AgCu3I4 [Pmn21] by r²SCAN -> elastic shear modulus 12 GPa, Young's modulus 32 GPa
TiW<sub>7</sub>Si<sub>13</sub>N<sub>28</sub>(0001) surface [R3] by r²SCAN -> specific surface energy 0.04 J m⁻²
Ba<sub>3</sub>AgCrN<sub>3</sub> [P6<sub>3</sub>/m] by r²SCAN -> bulk modulus 38 GPa
La<sub>4</sub>Pd<sub>2</sub>ThTe<sub>8</sub> [P2] by G0W0@r2SCAN (with r2SCAN's spin-orbit coupling added) -> minimum vertical band gap from one-shot GW with spin-orbit coupling 1.48 eV, calculated offset of the smallest direct gap above the band gap in G0W0 with SOC 0.00 eV
MgPdO<sub>3</sub> [R-3] by HSE -> calculated E<sub>g</sub> 3.35 eV
VWO4 [Pbcn] by r²SCAN -> mean atomic volume 10.5 Å³/atom
Ta<sub>5</sub>H<sub>4</sub>S<sub>2</sub> [I4/mmm] by r²SCAN -> formation enthalpy -0.36 eV per atom
Ti<sub>2</sub>Ge<sub>3</sub>Si [C2] by r²SCAN -> mean atomic volume 15.4 Å³/atom